DFT results

We ran r²SCAN+rVV10 on orthorhombic barium manganese sulfide Ba2MnS4 [Pnma] and found that its states at the Fermi level per eV per atom of its element (Ba 5d) is 0.054, its states at the Fermi level per eV per atom of its element (Mn 3d) is 0.58 and its states at the Fermi level per eV per atom of its element (S 3p) is 0.24.

When defect chalcopyrite Ga2S4Zn is calculated with r2SCAN, the elastic constant (C16) is 0.9 GPa.

We ran r²SCAN+rVV10 shifted to the HSE06 gap on triclinic CsKOSe2Si [P-1] and found that its onset of direct absorption at 1 per μm is 4.11 eV, its computed onset above band gap is 0.43 eV, its onset of direct absorption at 10 per μm is 4.69 eV, its direct absorption at 589 nm is 0.00 per μm and its efficiency of an ideal solar cell 0.5 μm thick by direct absorption is 0.0 %.

We ran r2SCAN on orthorhombic La-Y-Ag compound LaYAg [Cmcm] and found that its absorption of a small sphere in water (400 to 700 nm) is 23 μm²/μm³ and its absorption of a small sphere in water (700 to 1350 nm) is 6.1 μm²/μm³.